Relaxed structures from a DFT study of these cases:
- N on Si's site with added H near the interface of Si4O5N2 on Si(001)
- N on Si's site near the interface of Si4O5N2 on Si(001)

They can include metastable forms and reference structures, such as a clean host or a free molecule. Learned potentials proposed many of the starting structures, and made any amorphous part.

A periodic cell (H7N23O54Si153), relaxed in r2SCAN:
237
Lattice="11.5491 0 0 0 11.5491 0 -0.5436 -0.5228 28.8671" pbc="T T T"
O 10.92 7.29 0.111
O 3.314 11.323 0.334
O 0.412 11.352 0.311
Si 9.31 3.833 0.541
Si 10.316 11.41 0.507
O 5.158 6.031 0.6
Si 4.958 11.256 0.624
Si 2.194 3.572 0.666
Si 4.587 7.545 0.657
Si 5.178 3.286 0.821
Si 9.49 7.447 0.976
Si 2.29 7.595 1.033
Si 1.86 11.357 1.136
Si 9.582 1.79 1.813
O 5.577 8.082 1.835
Si 5.485 5.234 2.038
Si 1.819 5.532 2.048
Si 9.579 9.57 1.969
Si 5.497 1.464 2.138
Si 1.86 1.834 2.249
Si 9.412 5.513 2.206
Si 5.56 9.671 2.29
Si 1.846 9.432 2.402
Si 7.602 1.724 3.272
Si 11.373 1.859 3.423
Si 7.421 5.595 3.411
Si 11.422 5.556 3.439
Si 7.641 9.651 3.403
Si 3.681 5.562 3.53
Si 11.363 9.454 3.53
Si 3.721 1.726 3.651
Si 3.724 9.576 3.761
Si 7.527 7.602 4.712
Si 7.61 -0.063 4.837
Si 7.523 3.65 4.753
Si 11.383 7.495 4.825
Si 11.392 11.45 4.801
Si 3.731 3.687 4.945
Si 11.399 3.7 4.879
Si 3.734 7.519 4.895
Si 3.681 -0.093 5.087
Si 9.437 7.527 6.148
Si 9.509 -0.106 6.213
Si 9.439 3.695 6.193
Si 1.765 7.534 6.202
Si 5.677 7.561 6.21
Si 1.698 -0.108 6.28
Si 5.699 -0.105 6.272
Si 1.77 3.684 6.261
Si 5.678 3.676 6.255
Si 9.487 9.471 7.523
Si 1.752 1.786 7.65
Si 9.488 1.783 7.608
Si 1.774 5.633 7.601
Si 5.685 5.636 7.59
Si 9.452 5.632 7.563
Si 1.744 9.473 7.554
Si 5.663 9.485 7.59
Si 5.676 1.786 7.668
Si 3.725 5.643 8.947
Si -0.154 9.478 8.927
Si 3.68 9.496 8.898
Si 7.6 9.486 8.941
Si -0.156 1.783 9.006
Si 3.703 1.768 8.975
Si 7.602 1.764 9.03
Si -0.163 5.641 8.954
Si 7.578 5.643 8.986
Si -0.143 -0.175 10.342
Si 3.678 -0.174 10.32
Si -0.139 3.715 10.334
Si 3.711 3.704 10.315
Si 7.627 3.72 10.346
Si -0.134 7.591 10.313
Si 3.687 7.602 10.293
Si 7.596 7.591 10.329
Si 7.577 11.355 10.386
Si 5.668 3.659 11.627
Si 5.627 7.65 11.626
Si 1.779 -0.185 11.733
Si 1.781 3.699 11.699
Si 9.54 3.761 11.747
Si 1.779 7.567 11.71
Si 9.525 7.636 11.703
Si 5.584 11.305 11.693
Si 9.521 -0.149 11.756
Si 5.678 5.671 12.824
Si 5.635 1.701 12.976
Si 1.76 1.764 13.071
Si 9.508 1.809 13.078
Si 1.802 5.624 13.065
Si 9.684 5.746 13.059
Si 5.555 9.444 13.2
Si 1.788 9.453 13.156
Si 9.483 9.498 13.18
Si 7.616 5.797 14.086
Si 3.837 5.512 14.231
Si 3.741 1.664 14.349
Si 7.529 1.703 14.364
Si -0.149 1.858 14.486
Si 7.528 9.627 14.542
Si 0.002 5.76 14.622
Si -0.121 9.498 14.563
Si 3.619 9.245 14.669
Si 7.437 3.829 15.257
Si 3.821 3.616 15.629
Si 7.5 7.572 15.626
Si 3.715 -0.203 15.783
Si -0.223 -0.086 15.834
Si -0.132 3.753 15.932
Si 3.655 7.038 15.986
Si 7.603 -0.013 16.062
Si 0.027 7.762 16.178
Si 9.123 3.873 16.765
Si 5.732 4.385 16.76
Si 1.754 0.29 16.948
H 1.856 1.784 16.937
Si 2.035 4.339 16.934
N 2.461 6.075 16.933
Si 9.431 7.17 16.865
Si 5.775 6.725 16.968
Si 5.543 -0.037 17.274
N 9.152 5.479 17.379
Si 9.626 -0.05 17.515
O 0.869 8.264 17.612
O 8.329 2.777 17.796
H 2.254 6.479 17.838
O 5.292 10.105 18.141
O 6.058 3.917 18.334
N 5.623 1.325 18.416
O 2.139 3.8 18.484
O 6.172 6.908 18.548
O 9.368 10.197 18.465
O 10.158 1.089 18.593
Si 6.91 2.563 18.597
N 9.656 7.6 18.551
Si 9.523 5.946 18.954
O 3.092 8.753 19.078
Si 1.439 8.525 19.153
Si 1.754 0.05 19.25
O 10.924 5.259 19.389
Si 4.233 9.908 19.38
Si 9.255 8.942 19.494
N 3.465 -0.087 19.563
Si 4.49 1.308 19.77
N 0.971 10.097 19.827
N 0.99 1.597 19.869
Si 1.93 3.12 19.948
Si 7.015 7.003 19.927
N 7.663 8.616 20.045
Si 10.823 1.39 20.057
O 7.386 2.251 20.101
N 8.329 5.836 20.14
O 1.085 7.166 20.098
N 3.452 2.545 20.544
Si 0.326 5.737 20.614
O 5.176 9.562 20.669
O 1.315 4.415 20.834
O 10.253 9.117 20.812
O 7.379 11.171 20.785
O 10.095 2.571 20.902
O 10.595 0.1 21.005
H 6.018 6.789 20.976
Si 6.777 9.684 21.027
Si -0.156 10.252 21.132
Si 6.979 1.137 21.229
N 5.296 1.139 21.334
Si 8.948 5.636 21.726
N 10.711 5.918 21.934
H 2.798 0.578 22.062
Si 3.815 1.633 22.052
Si 9.191 2.669 22.271
O 8.57 4.16 22.275
O 7.958 1.608 22.431
O 8.06 6.73 22.528
O 7.064 9.255 22.579
O 0.623 10.345 22.572
Si 7.141 7.804 23.301
O 5.583 7.322 23.385
O 3.917 2.055 23.628
O 10.112 2.447 23.57
H 1.306 4.846 23.633
Si 10.94 6.199 23.639
O 10.769 7.783 23.992
Si 1.02 10.873 24.088
O 2.516 -0.073 24.349
H 7.03 4.409 24.31
N 0.831 5.489 24.254
O 3.202 8.078 24.332
O 9.628 5.577 24.396
O 0.029 0.524 24.512
Si 4.67 7.488 24.707
Si 3.573 1.042 24.899
Si 10.494 1.647 24.915
N 7.798 7.769 24.886
N 7.085 4.973 25.147
N 0.867 9.482 25.075
Si 8.365 6.108 25.276
Si 10.889 8.761 25.289
O 4.914 0.284 25.404
O 4.559 6.022 25.425
O 9.771 9.914 25.416
Si 2.17 8.495 25.534
O 9.232 0.918 25.625
N 5.352 8.625 25.809
Si 1.325 5.541 25.917
O -0.471 2.735 25.951
Si 7.036 8.842 26.017
N 7.264 10.563 26.02
O 3.024 1.942 26.128
Si 5.722 5.145 26.175
O 1.794 7.064 26.202
Si 8.898 11.01 26.249
O 2.448 4.451 26.35
Si 5.923 -0.07 26.645
O 10.88 7.896 26.651
O 2.928 9.371 26.652
N 5.087 3.67 26.79
N 8.856 6.168 26.9
Si 3.387 3.288 26.997
N -0.02 5.236 26.953
Si 4.43 9.11 27.166
O 6.486 1.304 27.3
Si -0.4 3.595 27.313
O 6.292 6.026 27.425
Si 10.45 6.504 27.373
O 7.441 8.383 27.531
O 9.232 10.984 27.841
Si 6.063 2.753 27.932
Si 7.627 6.8 27.928
N 5.083 10.549 27.867
O 0.689 2.852 28.237
O 9.836 3.557 28.222
O 4.372 7.9 28.221
O 7.402 3.45 28.513
H 1.214 7.305 28.547
N 3.175 2.999 28.718

A periodic cell (H7N23O54Si153, charge +1, net moment 1 μB), relaxed in r2SCAN:
237
Lattice="11.5491 0 0 0 11.5491 0 -0.5436 -0.5228 28.8671" pbc="T T T"
O 10.917 7.286 0.111
O 0.408 11.349 0.327
O 3.313 11.323 0.352
Si 9.306 3.833 0.535
Si 10.31 11.409 0.505
O 5.159 6.027 0.606
Si 4.96 11.259 0.62
Si 2.191 3.567 0.661
Si 4.591 7.542 0.656
Si 5.175 3.281 0.813
Si 9.485 7.443 0.969
Si 2.292 7.59 1.029
Si 1.856 11.355 1.142
Si 9.577 1.79 1.817
O 5.581 8.083 1.836
Si 5.486 5.229 2.041
Si 9.571 9.565 1.97
Si 5.499 1.466 2.144
Si 1.819 5.529 2.055
Si 9.411 5.511 2.206
Si 1.854 1.836 2.26
Si 5.559 9.667 2.298
Si 1.841 9.42 2.407
Si 7.602 1.722 3.276
Si 11.367 1.859 3.426
Si 7.422 5.59 3.412
Si 11.419 5.552 3.438
Si 7.639 9.651 3.41
Si 3.679 5.554 3.53
Si 11.355 9.457 3.529
Si 3.721 1.722 3.651
Si 3.717 9.571 3.763
Si 7.527 7.599 4.715
Si 7.61 -0.064 4.844
Si 7.523 3.65 4.759
Si 11.385 7.493 4.827
Si 11.39 11.447 4.808
Si 11.397 3.701 4.886
Si 3.735 7.511 4.9
Si 3.729 3.683 4.952
Si 3.682 11.449 5.092
Si 9.436 7.528 6.148
Si 9.506 -0.106 6.219
Si 9.438 3.693 6.197
Si 1.765 7.534 6.202
Si 5.677 7.559 6.212
Si 1.696 -0.108 6.283
Si 5.699 -0.106 6.275
Si 1.769 3.681 6.263
Si 5.677 3.674 6.257
Si 9.488 9.47 7.525
Si 9.488 1.783 7.612
Si 1.775 5.631 7.603
Si 5.682 5.634 7.592
Si 9.454 5.631 7.564
Si 1.748 9.471 7.558
Si 5.665 9.484 7.592
Si 1.753 1.785 7.654
Si 5.674 1.786 7.671
Si 3.724 5.644 8.947
Si -0.154 9.478 8.927
Si 3.684 9.495 8.9
Si 7.599 9.485 8.941
Si -0.156 1.782 9.007
Si 3.703 1.766 8.978
Si 7.601 1.762 9.031
Si -0.164 5.642 8.954
Si 7.577 5.644 8.984
Si -0.14 -0.176 10.341
Si 3.68 -0.173 10.322
Si -0.136 3.714 10.331
Si 3.709 3.705 10.314
Si 7.627 3.72 10.342
Si -0.131 7.589 10.312
Si 3.689 7.6 10.293
Si 7.597 7.59 10.327
Si 7.579 11.356 10.385
Si 5.668 3.659 11.625
Si 5.629 7.65 11.626
Si 1.779 -0.187 11.734
Si 1.781 3.701 11.7
Si 9.54 3.761 11.742
Si 1.78 7.569 11.71
Si 9.525 7.636 11.701
Si 5.586 11.304 11.695
Si 9.522 -0.151 11.753
Si 5.676 5.67 12.821
Si 5.636 1.704 12.972
Si 1.763 1.764 13.067
Si 9.511 1.808 13.071
Si 1.801 5.626 13.062
Si 9.687 5.743 13.053
Si 5.556 9.443 13.199
Si 1.791 9.452 13.158
Si 9.485 9.497 13.177
Si 7.618 5.797 14.082
Si 3.835 5.511 14.23
Si 3.741 1.66 14.349
Si 7.533 1.7 14.364
Si -0.148 1.857 14.485
Si 7.53 9.626 14.54
Si 0.002 5.764 14.624
Si -0.121 9.5 14.563
Si 3.622 9.244 14.669
Si 7.437 3.828 15.248
Si 3.826 3.614 15.623
Si 7.501 7.571 15.622
Si 3.716 -0.205 15.783
Si -0.221 -0.085 15.832
Si -0.126 3.755 15.923
Si 3.657 7.036 15.988
Si 7.604 -0.015 16.06
Si 0.029 7.766 16.181
Si 9.121 3.869 16.768
Si 5.736 4.386 16.759
Si 1.755 0.289 16.949
H 1.856 1.783 16.93
Si 2.042 4.34 16.938
N 2.465 6.075 16.936
Si 9.431 7.165 16.865
Si 5.779 6.727 16.97
Si 5.543 -0.038 17.276
N 9.155 5.474 17.376
Si 9.628 -0.052 17.519
O 0.869 8.264 17.608
O 8.328 2.774 17.79
H 2.263 6.477 17.844
O 5.291 10.101 18.135
O 6.061 3.915 18.328
N 5.622 1.324 18.412
O 2.141 3.793 18.481
O 6.173 6.906 18.546
N 9.655 7.597 18.546
O 9.368 10.192 18.459
O 10.158 1.089 18.591
Si 6.91 2.558 18.597
Si 9.523 5.943 18.955
O 3.093 8.75 19.07
Si 1.441 8.523 19.154
Si 1.755 0.048 19.253
O 10.925 5.257 19.385
Si 4.234 9.905 19.378
Si 9.254 8.938 19.493
N 3.466 -0.09 19.557
Si 4.49 1.306 19.77
N 0.971 10.094 19.824
N 0.991 1.594 19.867
Si 1.931 3.116 19.949
Si 7.014 7.002 19.929
N 7.662 8.614 20.042
Si 10.823 1.388 20.059
O 7.388 2.247 20.098
N 8.328 5.833 20.137
O 1.085 7.162 20.092
N 3.453 2.542 20.543
Si 0.325 5.734 20.612
O 5.176 9.559 20.665
O 1.315 4.413 20.83
O 10.255 9.112 20.807
O 7.379 11.169 20.781
O 10.095 2.568 20.902
O 10.595 0.095 21.002
H 6.014 6.787 20.974
Si 6.777 9.682 21.026
Si -0.155 10.248 21.132
Si 6.981 1.133 21.228
N 5.297 1.137 21.332
Si 8.947 5.633 21.725
N 10.71 5.916 21.931
H 2.799 0.575 22.061
Si 3.817 1.63 22.052
Si 9.191 2.667 22.271
O 8.568 4.158 22.272
O 7.959 1.604 22.429
O 8.058 6.728 22.526
O 7.064 9.253 22.577
O 0.623 10.338 22.57
Si 7.139 7.802 23.299
O 5.581 7.322 23.385
O 3.918 2.05 23.629
O 10.111 2.448 23.571
H 1.308 4.846 23.633
Si 10.939 6.196 23.637
O 10.767 7.78 23.994
Si 1.018 10.869 24.086
O 2.514 -0.078 24.349
H 7.026 4.406 24.309
N 0.829 5.486 24.254
O 3.2 8.078 24.335
O 9.627 5.574 24.395
O 0.025 0.52 24.508
Si 4.667 7.487 24.705
Si 3.57 1.037 24.897
Si 10.494 1.643 24.912
N 7.796 7.766 24.886
N 7.082 4.969 25.147
N 0.864 9.48 25.077
Si 8.363 6.104 25.272
Si 10.887 8.758 25.289
O 4.911 0.28 25.407
O 4.555 6.022 25.426
O 9.768 9.911 25.419
Si 2.167 8.494 25.535
O 9.231 0.918 25.627
N 5.35 8.624 25.81
Si 1.323 5.54 25.915
O -0.467 2.728 25.95
Si 7.035 8.839 26.016
N 7.263 10.56 26.024
O 3.021 1.936 26.129
Si 5.719 5.144 26.171
O 1.791 7.062 26.206
Si 8.897 11.009 26.246
O 2.444 4.449 26.355
Si 5.923 -0.072 26.642
O 10.877 7.894 26.654
O 2.924 9.367 26.659
N 5.083 3.668 26.789
N 8.853 6.163 26.899
Si 3.384 3.284 26.989
N -0.023 5.234 26.955
Si 4.428 9.108 27.163
O 6.486 1.301 27.303
Si -0.404 3.593 27.308
O 6.287 6.022 27.427
Si 10.446 6.501 27.371
O 7.438 8.381 27.532
O 9.232 10.984 27.842
Si 6.061 2.751 27.924
Si 7.623 6.797 27.922
N 5.079 10.548 27.87
O 0.679 2.85 28.243
O 9.829 3.549 28.217
O 4.374 7.902 28.226
O 7.392 3.451 28.52
H 1.212 7.301 28.545
N 3.171 2.993 28.718

A periodic cell (H7N23O54Si153, charge +2), relaxed in r2SCAN:
237
Lattice="11.5491 0 0 0 11.5491 0 -0.5436 -0.5228 28.8671" pbc="T T T"
O 10.908 7.3 0.14
O 3.314 11.329 0.339
O 0.405 11.351 0.311
Si 10.309 11.419 0.495
Si 9.297 3.849 0.566
O 5.169 6.029 0.603
Si 4.957 11.26 0.622
Si 2.196 3.565 0.651
Si 4.59 7.541 0.656
Si 5.192 3.288 0.816
Si 9.47 7.449 0.985
Si 2.29 7.59 1.021
Si 1.855 11.355 1.127
Si 9.572 1.792 1.81
O 5.569 8.08 1.846
Si 5.485 5.235 2.041
Si 1.808 5.529 2.034
Si 9.564 9.578 1.959
Si 5.498 1.466 2.137
Si 1.85 1.833 2.24
Si 9.389 5.523 2.226
Si 5.552 9.67 2.291
Si 1.838 9.425 2.39
Si 7.599 1.721 3.266
Si 11.365 1.858 3.413
Si 7.406 5.599 3.421
Si 11.415 5.555 3.427
Si 7.632 9.653 3.397
Si 3.668 5.554 3.515
Si 11.353 9.451 3.513
Si 3.715 1.723 3.636
Si 3.711 9.569 3.752
Si 7.516 3.647 4.742
Si 7.515 7.607 4.706
Si 7.602 -0.064 4.829
Si 11.374 7.494 4.809
Si 11.383 11.445 4.783
Si 3.724 3.681 4.931
Si 11.396 3.701 4.864
Si 3.722 7.512 4.881
Si 3.67 11.453 5.071
Si 9.429 7.523 6.129
Si 1.766 3.676 6.243
Si 5.674 3.664 6.239
Si 9.435 3.695 6.17
Si 1.755 7.526 6.185
Si 5.666 7.549 6.192
Si 9.503 11.432 6.195
Si 1.687 11.427 6.259
Si 5.688 11.424 6.253
Si 9.443 5.628 7.54
Si 1.734 9.465 7.537
Si 9.474 9.463 7.506
Si 1.749 1.776 7.623
Si 5.666 1.771 7.642
Si 9.484 1.783 7.572
Si 1.768 5.625 7.581
Si 5.674 5.625 7.569
Si 5.649 9.468 7.57
Si 3.696 1.747 8.947
Si 3.718 5.633 8.924
Si 11.376 5.636 8.924
Si -0.166 9.469 8.903
Si 3.672 9.478 8.875
Si 7.584 9.456 8.917
Si 7.606 1.726 8.988
Si -0.163 1.764 8.965
Si 7.572 5.629 8.962
Si -0.15 -0.179 10.312
Si -0.156 3.704 10.287
Si 3.701 3.691 10.282
Si 7.578 3.685 10.288
Si -0.144 7.581 10.286
Si 3.685 7.589 10.274
Si 7.585 7.567 10.318
Si 7.593 11.328 10.349
Si 3.695 11.36 10.288
Si 5.644 3.641 11.605
Si 1.76 3.671 11.646
Si 5.617 7.635 11.618
Si 5.615 11.324 11.649
Si 1.786 -0.185 11.67
Si 9.5 3.64 11.656
Si 1.766 7.571 11.677
Si 9.528 7.595 11.686
Si 9.527 11.303 11.739
Si 5.61 5.642 12.811
Si 9.554 5.628 12.94
Si 5.618 1.699 12.968
Si 9.436 1.72 13.026
Si 1.761 1.752 13.024
Si 1.762 5.622 13.02
Si 1.834 9.479 13.098
Si 5.678 9.483 13.131
Si 9.569 9.42 13.221
Si 7.547 5.761 14.06
Si 3.762 5.597 14.237
Si 3.718 1.751 14.347
Si -0.189 1.69 14.359
Si 7.495 1.688 14.378
Si -0.151 5.388 14.373
Si 3.741 9.448 14.504
Si 0.017 9.4 14.608
Si 7.607 9.595 14.555
Si 7.329 3.825 15.262
Si 7.626 7.517 15.614
Si 3.728 3.709 15.673
Si 3.658 7.411 15.736
Si -0.209 -0.155 15.824
Si 3.738 -0.102 15.796
Si 11.215 3.519 15.826
Si 7.618 -0.025 16.072
N 2.02 7.02 16.305
Si 0.501 7.88 16.453
Si 9.022 3.82 16.762
Si 5.657 4.439 16.809
Si 9.669 7.033 16.797
Si 1.762 3.372 16.929
H 2.043 6.22 16.934
Si 5.756 6.8 16.947
Si 1.74 0.106 17.028
H 1.816 1.736 16.969
Si 5.561 -0.013 17.304
N 9.268 5.396 17.378
Si 9.647 -0.045 17.509
O 8.281 2.74 17.802
O 0.771 8.597 17.936
O 5.291 10.126 18.145
N 5.614 1.356 18.434
O 6.045 3.959 18.355
O 9.439 10.192 18.438
O 1.999 3.681 18.502
O 6.204 6.952 18.514
N 9.703 7.575 18.467
O 10.206 1.108 18.562
Si 6.876 2.588 18.633
Si 9.576 5.937 18.956
O 3.154 8.771 19.209
Si 1.788 0.051 19.41
O 10.996 5.309 19.415
Si 1.519 8.586 19.401
Si 9.322 8.918 19.442
Si 4.29 9.933 19.436
N 3.504 -0.064 19.587
Si 4.508 1.332 19.811
Si 7.053 7.034 19.903
N 0.987 1.571 19.951
Si 1.91 3.094 20.046
N 7.726 8.637 20.006
Si 10.802 1.378 20.071
O 7.37 2.299 20.129
N 8.371 5.861 20.125
N 1.082 10.148 20.073
O 1.15 7.187 20.243
N 3.456 2.553 20.581
Si 0.357 5.758 20.684
O 5.263 9.601 20.69
O 7.427 -0.338 20.769
O 10.312 9.09 20.767
O 10.093 2.578 20.892
O 1.34 4.418 20.878
H 6.048 6.823 20.942
O 10.517 0.083 20.985
Si 6.87 9.708 21.024
Si -0.191 10.275 21.225
Si 7.003 1.159 21.252
N 5.318 1.157 21.36
Si 8.966 5.653 21.735
N 10.723 5.926 21.965
H 2.832 0.57 22.084
Si 3.84 1.634 22.097
Si 9.211 2.686 22.283
O 8.583 4.172 22.264
O 7.979 1.625 22.449
O 8.059 6.742 22.513
O 7.16 9.273 22.566
O 0.482 10.41 22.695
Si 7.166 7.825 23.307
O 5.595 7.388 23.372
O 10.153 2.447 23.559
O 3.927 2.063 23.661
H 1.238 4.76 23.705
Si 10.95 6.206 23.675
O 10.794 7.788 24.031
Si 0.991 10.915 24.185
H 7.041 4.411 24.312
N 0.84 5.492 24.279
O 3.204 8.104 24.341
O 2.507 -0.056 24.364
O 9.623 5.581 24.397
O 0.054 0.587 24.653
Si 4.676 7.511 24.699
Si 3.568 1.046 24.931
N 7.812 7.774 24.892
Si 10.47 1.688 24.952
N 7.089 4.977 25.148
N 0.867 9.504 25.134
Si 8.368 6.109 25.289
Si 10.891 8.776 25.324
O 4.907 0.281 25.421
O 4.569 6.034 25.396
O 9.775 9.937 25.413
O 9.192 0.941 25.608
Si 2.18 8.516 25.553
N 5.362 8.629 25.817
Si 1.334 5.561 25.943
O 10.98 2.813 25.977
Si 7.044 8.846 26.024
N 7.263 10.566 26.021
O 3.017 1.952 26.149
Si 5.72 5.155 26.163
O 1.794 7.085 26.213
Si 8.891 11.029 26.24
O 2.457 4.471 26.37
Si 5.927 -0.068 26.652
O 10.865 7.924 26.692
O 2.945 9.385 26.67
N 5.089 3.68 26.788
N 8.86 6.167 26.913
Si 3.392 3.302 27.005
N -0.005 5.269 26.991
Si 4.446 9.111 27.174
O 6.488 1.309 27.301
Si -0.403 3.636 27.348
O 6.287 6.037 27.416
Si 10.448 6.522 27.4
O 7.45 8.388 27.538
O 9.232 11.013 27.832
Si 6.075 2.763 27.92
Si 7.622 6.802 27.929
N 5.097 10.55 27.881
O 0.712 2.849 28.206
O 4.384 7.902 28.23
O 9.885 3.623 28.327
O 7.425 3.454 28.485
H 1.212 7.313 28.539
N 3.186 3.004 28.728

A periodic cell (H7N23O54Si153, charge +2), relaxed in r2SCAN:
237
Lattice="11.5491 0 0 0 11.5491 0 -0.5436 -0.5228 28.8671" pbc="T T T"
O 10.918 7.288 0.124
O 3.317 11.325 0.34
O 0.413 11.351 0.316
Si 9.303 3.837 0.545
Si 10.317 11.411 0.499
O 5.161 6.026 0.6
Si 4.961 11.254 0.622
Si 2.193 3.568 0.667
Si 4.589 7.539 0.656
Si 5.182 3.282 0.821
Si 9.483 7.444 0.976
Si 2.29 7.593 1.022
Si 1.861 11.355 1.133
Si 9.579 1.789 1.807
O 5.57 8.074 1.846
Si 5.487 5.231 2.036
Si 1.815 5.533 2.042
Si 9.575 9.57 1.958
Si 5.5 1.461 2.139
Si 9.407 5.513 2.208
Si 1.857 1.831 2.253
Si 5.558 9.665 2.29
Si 1.844 9.425 2.397
Si 7.604 1.721 3.262
Si 11.367 1.859 3.416
Si 7.419 5.597 3.405
Si 11.419 5.559 3.427
Si 7.642 9.649 3.39
Si 3.675 5.559 3.518
Si 11.357 9.456 3.517
Si 3.722 1.721 3.647
Si 3.718 9.573 3.756
Si 7.526 3.65 4.737
Si 7.527 7.602 4.698
Si 7.612 -0.068 4.822
Si 11.383 7.497 4.812
Si 11.387 11.449 4.792
Si 3.731 3.685 4.934
Si 11.4 3.705 4.865
Si 3.731 7.512 4.883
Si 3.681 11.45 5.084
Si 9.434 7.531 6.131
Si 9.501 -0.106 6.204
Si 1.769 3.686 6.243
Si 5.685 3.674 6.233
Si 9.441 3.703 6.171
Si 1.762 7.535 6.187
Si 5.678 7.553 6.189
Si 1.69 -0.11 6.267
Si 5.709 11.431 6.253
Si 9.456 5.636 7.544
Si 1.737 9.47 7.539
Si 9.481 9.469 7.51
Si 1.753 1.788 7.626
Si 5.691 1.778 7.633
Si 9.492 1.796 7.582
Si 1.776 5.633 7.582
Si 5.692 5.631 7.569
Si 5.665 9.469 7.566
Si 3.719 1.758 8.92
Si -0.163 5.644 8.933
Si 3.733 5.639 8.918
Si -0.164 9.479 8.912
Si 3.682 9.491 8.865
Si 7.589 9.468 8.927
Si -0.159 1.786 8.978
Si 7.611 1.786 9.004
Si 7.584 5.644 8.97
Si -0.148 -0.167 10.314
Si 3.689 -0.171 10.268
Si 7.592 -0.186 10.324
Si -0.143 3.716 10.304
Si 3.74 3.681 10.256
Si 7.629 3.735 10.342
Si -0.145 7.589 10.296
Si 3.694 7.6 10.258
Si 7.605 7.573 10.332
Si 5.609 -0.167 11.616
Si 1.812 3.654 11.609
Si 5.657 3.693 11.622
Si 5.615 7.659 11.614
Si 1.791 -0.183 11.673
Si 9.504 -0.185 11.715
Si 9.546 3.745 11.74
Si 1.782 7.564 11.666
Si 9.535 7.605 11.723
Si 5.623 5.694 12.849
Si 1.823 5.572 12.938
Si 5.627 1.738 12.964
Si 1.762 1.752 13.025
Si 9.439 1.762 13.027
Si 9.672 5.704 13.091
Si 1.829 9.465 13.092
Si 5.682 9.536 13.078
Si 9.527 9.484 13.178
Si 7.575 5.804 14.086
Si 3.724 1.791 14.334
Si 3.732 5.662 14.3
Si -0.2 1.672 14.37
Si 7.498 1.728 14.382
Si 0.091 5.416 14.525
Si -0.051 9.454 14.533
Si 3.755 9.511 14.485
Si 7.568 9.654 14.539
Si 7.304 3.862 15.278
Si 7.494 7.588 15.605
Si 3.696 3.736 15.683
Si 3.952 7.515 15.708
Si -0.237 -0.165 15.83
Si 3.757 -0.06 15.781
Si 11.19 3.472 15.819
N 0.739 6.432 15.831
Si 7.605 0.008 16.077
Si 0.066 7.933 16.351
H 0.901 5.86 16.656
Si 9.002 3.887 16.766
Si 5.621 4.426 16.831
H 1.813 1.714 16.948
Si 1.732 3.344 16.929
Si 9.421 7.207 16.884
Si 1.74 0.094 16.978
Si 5.771 6.765 16.99
Si 5.557 -0.004 17.313
N 9.223 5.486 17.357
Si 9.618 -0.061 17.534
O 0.919 8.368 17.727
O 8.276 2.808 17.83
O 5.283 10.128 18.144
N 5.604 1.356 18.447
O 6.008 3.955 18.38
O 1.999 3.645 18.497
O 6.215 6.97 18.536
O 9.39 10.188 18.483
O 10.167 1.096 18.58
N 9.658 7.6 18.568
Si 6.869 2.6 18.65
Si 9.549 5.94 18.96
O 3.14 8.749 19.162
Si 1.762 0.018 19.346
Si 1.503 8.515 19.273
O 10.957 5.272 19.393
Si 4.264 9.918 19.421
Si 9.271 8.937 19.528
N 3.475 -0.083 19.579
Si 4.485 1.315 19.816
N 0.973 1.536 19.922
Si 7.037 7.015 19.947
N 1.008 10.085 19.923
Si 1.893 3.062 20.036
Si 10.792 1.355 20.079
O 7.361 2.284 20.141
N 8.341 5.828 20.131
N 7.68 8.628 20.071
O 1.115 7.154 20.167
N 3.434 2.533 20.586
Si 0.333 5.729 20.651
O 5.213 9.592 20.696
O 7.395 -0.354 20.794
O 10.277 9.084 20.834
O 10.085 2.551 20.909
O 1.31 4.389 20.857
O 10.542 0.057 20.997
H 6.009 6.78 20.958
Si 6.811 9.704 21.063
Si -0.165 10.24 21.192
Si 6.981 1.15 21.265
N 5.297 1.143 21.364
Si 8.95 5.636 21.737
N 10.711 5.91 21.947
H 2.812 0.556 22.092
Si 3.819 1.621 22.103
Si 9.195 2.672 22.294
O 8.568 4.159 22.271
O 7.962 1.613 22.461
O 8.052 6.745 22.503
O 7.098 9.273 22.606
O 0.594 10.37 22.622
Si 7.149 7.809 23.317
O 5.588 7.343 23.381
O 10.134 2.451 23.573
O 3.914 2.056 23.664
H 1.228 4.746 23.69
Si 10.943 6.195 23.658
O 10.786 7.778 24.007
Si 1.017 10.884 24.141
H 7.031 4.396 24.318
N 0.833 5.48 24.264
O 3.204 8.086 24.337
O 2.52 -0.075 24.372
O 9.614 5.574 24.384
O 0.04 0.544 24.558
Si 4.672 7.492 24.707
Si 3.572 1.036 24.936
Si 10.491 1.659 24.936
N 7.807 7.761 24.895
N 0.867 9.485 25.104
N 7.082 4.966 25.15
Si 8.363 6.097 25.287
Si 10.89 8.76 25.306
O 4.919 0.282 25.419
O 4.56 6.022 25.415
O 9.774 9.919 25.409
Si 2.176 8.497 25.545
O 9.221 0.924 25.62
N 5.359 8.622 25.814
Si 1.328 5.541 25.929
O -0.489 2.758 25.962
Si 7.041 8.838 26.025
N 7.268 10.559 26.024
O 3.017 1.934 26.158
Si 5.717 5.143 26.173
O 1.789 7.065 26.203
Si 8.899 11.013 26.244
O 2.448 4.449 26.359
Si 5.933 -0.073 26.655
O 10.87 7.9 26.668
O 2.936 9.368 26.665
N 5.084 3.668 26.793
N 8.858 6.156 26.909
Si 3.386 3.289 27.009
N -0.014 5.242 26.973
Si 4.439 9.106 27.17
O 6.495 1.302 27.309
Si -0.399 3.604 27.33
O 6.288 6.026 27.422
Si 10.449 6.504 27.386
O 7.448 8.379 27.537
O 9.24 10.99 27.835
Si 6.066 2.752 27.929
Si 7.624 6.793 27.929
N 5.092 10.545 27.876
O 0.691 2.845 28.24
O 9.844 3.568 28.247
O 4.384 7.899 28.229
O 7.4 3.456 28.513
H 1.212 7.31 28.539
N 3.176 3 28.731
